DFT results

[B2GP-PLYP-D3(BJ)//ωB97X-D3(BJ)] gas-phase dissociation BMe2Br → BMeBr + CH3 (remark: not checked against measurements): bond dissociation energy at 0 K = 4.38 eV
[CCSD(T)//ωB97X-D3(BJ)] the gas-phase dissociation SeO2Cl2 → SeO2Cl + Cl (remark: not checked against measurements): bond dissociation energy at 0 K = 2.05 eV
[PBE0-D3(BJ)//ωB97X-D3(BJ)] gas-phase dissociation SeH(SMe) → SeH + SMe (remark: not checked against measurements): bond dissociation energy at 0 K = 2.36 eV
[PBE0-D3(BJ)//ωB97X-D3(BJ)] Zn + NH2 dissociation channel of the isolated Zn(NH2) molecule (remark: not checked against measurements): bond dissociation energy at 0 K = 1.05 eV
[PBE0-D3(BJ)//ωB97X-D3(BJ)] loss of NH2 from HfCl2(NH2)2 to give HfCl2(NH2) in the gas phase (remark: not checked against measurements): bond dissociation energy at 0 K = 4.49 eV
[ωB97M-V//ωB97X-D3(BJ)] gas-phase dissociation InMe(OEt) → InMe + OEt (remark: not checked against measurements; a structure keeps a stray imaginary mode): bond dissociation energy at 0 K = 1.77 eV
[r2SCAN-D4//ωB97X-D3(BJ)] the gas-phase dissociation POBr3 → POBr2 + Br (remark: not checked against measurements): bond dissociation energy at 0 K = 2.74 eV
[ωB97M-V//ωB97X-D3(BJ)] O atom loss from gaseous MnO2Cl to form MnOCl (remark: not checked against measurements; unsure, as CCSD(T) disagrees; a ground state's spin is unsure; spin-contaminated): bond dissociation energy at 0 K = 3.11 eV
[CCSD(T)//ωB97X-D3(BJ)] H atom loss from gaseous GeH2(CF3) to form GeH(CF3) (remark: not checked against measurements): bond dissociation energy at 0 K = 2.31 eV
[B2GP-PLYP-D3(BJ)//ωB97X-D3(BJ)] loss of NH2 from BF2(NH2) to give BF2 in the gas phase (remark: not checked against measurements): bond dissociation energy at 0 K = 5.76 eV
[PBE0-D3(BJ)//ωB97X-D3(BJ)] gas-phase dissociation GaH2(OSiMe3) → GaH(OSiMe3) + H (remark: not checked against measurements): bond dissociation energy at 0 K = 3.18 eV
[B2GP-PLYP-D3(BJ)//ωB97X-D3(BJ)] gas-phase dissociation ZrCl4(NCMe) → ZrCl3(NCMe) + Cl, NCMe: acetonitrile (remark: not checked against measurements): bond dissociation energy at 0 K = 4.74 eV